Calculated properties

compound & system & method & remark & result \\
\hline
amorphous In-Ga-O with In:Ga = 1:1 & O atom (bonded to 4 In; 3.61 Å from the defect) at an O vacancy with one H 4.3 Å away (charge -1; as H on metal; the missing O was bonded to 1 In and 2 Ga; the metals nearest to the vacant site are Ga at 1.6 Å, Ga at 1.7 Å, In at 1.8 Å, Ga at 2.7 Å and Ga at 4.2 Å) & LAK on r2SCAN geometries & such values missed their lab check; a learned potential made the glass; metals trap two of the electrons, and in HSE06 such forms are almost never as stable as charge +1 & ¹⁷O NMR quadrupolar coupling parameter C_Q -0.77 MHz \\
amorphous InGaZnO_x (In/Ga/Zn molar ratio 5/1/6) & O atom (bonded to 4 In at 2.11 to 2.39 Å), quenched sample no. 6, free of defects & LAK on r2SCAN geometries & such values missed their lab check; a learned potential made the glass & ¹⁷O NMR quadrupolar coupling parameter C_Q -3.12 MHz \\
amorphous Ga2O3 & O atom (bonded to 3 Ga; 3.49 Å from the defect) at interstitial H (charge -1; as a hydroxyl; nearest metals Ga at 2.4 Å, Ga at 2.5 Å, Ga at 2.7 Å, Ga at 2.7 Å and Ga at 2.8 Å) & HSE06 on r2SCAN geometries & such values missed their lab check; a learned potential made the glass; metals trap two of the electrons & ¹⁷O NMR quadrupolar coupling parameter C_Q 4.76 MHz \\
amorphous In-Ga-O with In:Ga = 1:5 & O atom (bonded to 2 In and 1 Ga; 2.67 Å from the defect) at an O vacancy holding two H (charge 0; as two H on metals; the missing O was bonded to 1 In and 2 Ga; nearest metals Ga at 1.6 Å, Ga at 2.1 Å, In at 2.4 Å, Ga at 3.2 Å and Ga at 3.6 Å) & r2SCAN & such values missed their lab check; a learned potential made the glass & ¹⁷O NMR quadrupolar coupling parameter C_Q 5.85 MHz; quadrupole asymmetry parameter η 0.45 \\
amorphous Ga-Zn oxide (Ga:Zn = 1:2) & O atom (bonded to 2 Ga and 1 Zn; 1.73 Å from the defect) at interstitial H (charge +1; as a hydroxyl; nearest metals Zn at 2.3 Å, Zn at 2.5 Å, Ga at 2.6 Å, Zn at 2.8 Å and Ga at 2.9 Å) & r2SCAN & such values missed their lab check; a learned potential made the glass; includes a lasting rearrangement of the glass & ¹⁷O NMR quadrupolar coupling parameter C_Q -3.93 MHz; quadrupole asymmetry parameter η 0.58 \\
amorphous InGaZnO_x (In/Ga/Zn molar ratio 2/1/2) & O atom (neighbours Ga at 1.83 Å (which has 4 O), Zn at 1.91 Å (4 O), Zn at 1.97 Å (4 O); 3.27 Å from the defect) at an O vacancy holding one H (charge +1; as H on metal; the missing O was bonded to 1 In, 1 Ga and 1 Zn; nearest metals Ga at 1.7 Å, In at 2.3 Å, Zn at 2.4 Å, In at 3.3 Å and Zn at 3.3 Å) & HSE06 on r2SCAN geometries & such values missed their lab check; a learned potential made the glass & ¹⁷O NMR quadrupolar coupling parameter C_Q -4.40 MHz; quadrupole asymmetry parameter η 0.76 \\
amorphous InGaZnO_x (In/Ga/Zn molar ratio 1/2/1) & O atom (bonded to 1 In, 1 Ga and 1 Zn at 1.78 to 2.02 Å), quenched sample no. 6, free of defects & LAK on r2SCAN geometries & such values missed their lab check; a learned potential made the glass & ¹⁷O NMR quadrupolar coupling parameter C_Q 5.76 MHz \\
amorphous In-Ga-O with In:Ga = 2:1 & O atom (bonded to 2 In and 1 Ga at 1.94 to 2.15 Å), quenched sample no. 7, free of defects & r2SCAN with semicore states & such values missed their lab check; a learned potential made the glass & ¹⁷O NMR quadrupolar coupling parameter C_Q -2.90 MHz \\
amorphous InGaZnO_x (In/Ga/Zn molar ratio 1/4/1) & O atom (bonded to 2 In, 1 Ga and 1 Zn; 3.15 Å from the defect) at interstitial H (charge -1; as a hydroxyl; nearest metals Ga at 2.4 Å, Ga at 2.6 Å, Zn at 2.7 Å, Ga at 2.8 Å and In at 3.0 Å) & LAK on r2SCAN geometries & such values missed their lab check; a learned potential made the glass; it may ionize in a larger cell; metals trap two of the electrons, and in HSE06 such forms are almost never as stable as charge +1 & ¹⁷O NMR quadrupolar coupling parameter C_Q -3.14 MHz \\
amorphous In-Zn-O with In:Zn = 1:3 & O atom (bonded to 1 In and 3 Zn at 2.00 to 2.15 Å), quenched sample no. 7, free of defects & LAK on r2SCAN geometries & such values missed their lab check; a learned potential made the glass & ¹⁷O NMR quadrupolar coupling parameter C_Q 3.23 MHz \\
amorphous In-Zn-O with In:Zn = 2:1 & O atom (bonded to 3 In and 1 Zn; 3.19 Å from the defect) at an O vacancy holding one H (charge -1; as H on metal; the missing O was bonded to 3 In; nearest metals In at 1.7 Å, In at 1.9 Å, In at 2.2 Å, In at 3.3 Å and In at 3.7 Å) & LAK on r2SCAN geometries & such values missed their lab check; a learned potential made the glass; it may ionize in a larger cell; metals trap two of the electrons, and in HSE06 such forms are almost never as stable as charge +1; the sign means little, as η is near 1 & ¹⁷O NMR quadrupolar coupling parameter C_Q -2.20 MHz \\
amorphous InGaZnO_x (In/Ga/Zn molar ratio 1/3/6) & O atom (bonded to 1 Ga and 2 Zn; 3.55 Å from the defect) at an O vacancy (charge +2; the missing O was bonded to 1 Ga and 3 Zn; nearest metals Ga at 2.0 Å, Zn at 2.1 Å, Zn at 2.7 Å, Zn at 2.8 Å and Ga at 3.4 Å) & HSE06 on r2SCAN geometries & such values missed their lab check; a learned potential made the glass & ¹⁷O NMR quadrupolar coupling parameter C_Q 4.69 MHz \\
amorphous In-Ga-O with In:Ga = 1:2 & O atom (bonded to 3 Ga; 3.00 Å from the defect) at an O vacancy holding two H (charge 0; as two H on metals; the missing O was bonded to 3 Ga; nearest metals Ga at 1.9 Å, Ga at 2.3 Å, Ga at 2.7 Å, Ga at 3.0 Å and Ga at 3.3 Å) & r2SCAN & such values missed their lab check; a learned potential made the glass; includes a lasting rearrangement of the glass & ¹⁷O NMR quadrupolar coupling parameter C_Q 5.83 MHz; quadrupole asymmetry parameter η 0.70 \\
amorphous In-Ga-O with In:Ga = 3:1 & O atom (bonded to 2 In and 1 Ga; to 3 In and 1 Ga without the defect; 3.71 Å from the defect) at an O vacancy with one H 3.2 Å away (charge -1; as H on metal; the missing O was bonded to 4 In; the metals nearest to the vacant site are In at 1.8 Å, In at 1.8 Å, In at 2.4 Å, In at 3.8 Å and In at 3.8 Å) & r2SCAN & such values missed their lab check; a learned potential made the glass; metals trap two of the electrons, and in HSE06 such forms are almost never as stable as charge +1 & ¹⁷O NMR quadrupolar coupling parameter C_Q -4.44 MHz; quadrupole asymmetry parameter η 0.10 \\
amorphous Ga-Zn-O with Ga:Zn = 1:1 & O atom (bonded to 2 Ga and 2 Zn; 2.85 Å from the defect) at an O vacancy holding one H (charge +1; as H on metal; the missing O was bonded to 1 Ga and 2 Zn; nearest metals Ga at 1.7 Å, Zn at 2.0 Å, Zn at 2.2 Å, Zn at 2.9 Å and Zn at 3.8 Å) & LAK on r2SCAN geometries & such values missed their lab check; a learned potential made the glass & ¹⁷O NMR quadrupolar coupling parameter C_Q 3.17 MHz \\
amorphous Ga-Zn-O with Ga:Zn = 5:1 & O atom (bonded to 2 Ga and 1 Zn; 2.92 Å from the defect) at an O vacancy holding one H (charge +1; as H on metal; the missing O was bonded to 3 Ga; nearest metals Ga at 1.7 Å, Ga at 2.7 Å, Ga at 2.8 Å, Ga at 3.1 Å and Ga at 3.4 Å) & HSE06 on r2SCAN geometries & such values missed their lab check; a learned potential made the glass; the sign means little, as η is near 1 & ¹⁷O NMR quadrupolar coupling parameter C_Q 5.65 MHz \\
amorphous InGaZnO_x (In/Ga/Zn molar ratio 2/3/1) & O atom (bonded to 1 In and 2 Ga; 3.40 Å from the defect) at an O vacancy holding one H (charge -1; as H on metal; the missing O was bonded to 1 In, 2 Ga and 1 Zn; nearest metals In at 1.6 Å, Ga at 2.0 Å, Ga at 2.1 Å, Zn at 2.7 Å and Ga at 3.5 Å) & r2SCAN & such values missed their lab check; a learned potential made the glass; it may ionize in a larger cell; metals trap two of the electrons, and in HSE06 such forms are almost never as stable as charge +1 & ¹⁷O NMR quadrupolar coupling parameter C_Q 4.77 MHz; quadrupole asymmetry parameter η 0.60 \\
amorphous InGaZnO_x (In/Ga/Zn molar ratio 4/1/1) & O atom (bonded to 3 In and 1 Ga; to 2 In and 2 Ga without the defect; 2.36 Å from the defect) at an O vacancy (charge +2; the missing O was bonded to 3 In; nearest metals In at 2.3 Å, In at 2.5 Å, In at 2.8 Å, In at 3.0 Å and In at 3.1 Å) & r2SCAN & such values missed their lab check; a learned potential made the glass & ¹⁷O NMR quadrupolar coupling parameter C_Q 3.34 MHz; quadrupole asymmetry parameter η 0.74 \\
amorphous In-Ga-Zn oxide (In:Ga:Zn = 10:1:1) & O atom (bonded to 2 In and 1 Ga; 3.31 Å from the defect) at an O vacancy holding one H (charge -1; as H on metal; the missing O was bonded to 4 In; nearest metals In at 2.0 Å, In at 2.0 Å, In at 2.5 Å, In at 2.5 Å and Zn at 3.4 Å) & LAK on r2SCAN geometries & such values missed their lab check; a learned potential made the glass; it may ionize in a larger cell; metals trap two of the electrons, and in HSE06 such forms are almost never as stable as charge +1 & ¹⁷O NMR quadrupolar coupling parameter C_Q 3.13 MHz \\
amorphous In-Zn oxide (In:Zn = 1:1) & O atom (bonded to 3 In and 1 Zn; 3.02 Å from the defect) at interstitial H (charge -1; as a hydroxyl; nearest metals Zn at 2.5 Å, Zn at 2.5 Å, In at 2.6 Å, In at 2.9 Å and In at 3.1 Å) & r2SCAN & such values missed their lab check; a learned potential made the glass; it may ionize in a larger cell; metals trap two of the electrons, and in HSE06 such forms are almost never as stable as charge +1; includes a lasting rearrangement of the glass & ¹⁷O NMR quadrupolar coupling parameter C_Q -1.98 MHz; quadrupole asymmetry parameter η 0.83 \\
amorphous Ga-Zn-O with Ga:Zn = 1:5 & O atom (neighbours Zn at 1.91 Å (which has 4 O), Zn at 1.92 Å (4 O), Zn at 1.92 Å (4 O), Zn at 2.41 Å (4 O); 2.79 Å from the defect) at interstitial H (charge -1; as H on metal; nearest metals Zn at 1.6 Å, Zn at 1.6 Å, Zn at 2.8 Å, Zn at 2.9 Å and Zn at 3.2 Å) & r2SCAN & such values missed their lab check; a learned potential made the glass; usually not the lowest form at this charge; includes a lasting rearrangement of the glass & ¹⁷O NMR quadrupolar coupling parameter C_Q 2.23 MHz; quadrupole asymmetry parameter η 0.38 \\
a-InGaZnO$_4$ cooled at a rate of 3 × 10¹² K/s & O atom (bonded to 1 In, 1 Ga and 2 Zn; 2.86 Å from the defect) at an O vacancy (charge +2; the missing O was bonded to 3 Ga; nearest metals Ga at 1.6 Å, Ga at 2.1 Å, Ga at 2.7 Å, Ga at 2.7 Å and In at 3.2 Å) & HSE06 on r2SCAN geometries & such values missed their lab check; a learned potential made the glass; includes a lasting rearrangement of the glass & ¹⁷O NMR quadrupolar coupling parameter C_Q -2.61 MHz \\
amorphous In-Zn-O with In:Zn = 5:1 & O atom (bonded to 2 In and 2 Zn; 2.96 Å from the defect) at interstitial H (charge -1; as a hydroxyl; nearest metals Zn at 2.3 Å, Zn at 2.6 Å, In at 2.7 Å, In at 2.7 Å and In at 3.0 Å) & r2SCAN & such values missed their lab check; a learned potential made the glass; it may ionize in a larger cell; metals trap two of the electrons, and in HSE06 such forms are almost never as stable as charge +1; includes a lasting rearrangement of the glass & ¹⁷O NMR quadrupolar coupling parameter C_Q -1.45 MHz; quadrupole asymmetry parameter η 0.82 \\
amorphous In$_2$O$_3$ (a-In$_2$O$_3$) & O atom (neighbours In at 2.08 Å (which has 5 O), In at 2.16 Å (6 O), In at 2.20 Å (4 O), In at 2.24 Å (5 O); 2.52 Å from the defect) at interstitial H (charge -1; as H on metal; nearest metals In at 1.9 Å, In at 2.0 Å, In at 2.9 Å, In at 3.3 Å and In at 3.4 Å) & r2SCAN & such values missed their lab check; a learned potential made the glass; the structure isn't a minimum in HSE06; usually not the lowest form at this charge & ¹⁷O NMR quadrupolar coupling parameter C_Q 1.54 MHz; quadrupole asymmetry parameter η 0.54 \\